1. bulk AlN (P63mc) in which tellurium occupies 2.78% of the nitrogen positions (impurity density 1.3×10²¹ cm⁻³), neutral-dopant supercell, cell held at the pristine r2SCAN lattice, mirror-only site symmetry, spin-orbit coupling omitted: HSE06 on r2SCAN geometries (remark: not checked against measurements) band velocity relative to the undoped band's (corrected for the array's band folding, conduction band, at the level that one electron per dopant would reach) 0.85, spectral weight kept by the unfolded band (conduction band, at the level that one electron per dopant would reach) 57 %, share of the band on Te (conduction band, at the level that one electron per dopant would reach) 2.0 %, share of the band on the replaced atom before doping (conduction band, at the level that one electron per dopant would reach) 0.8 %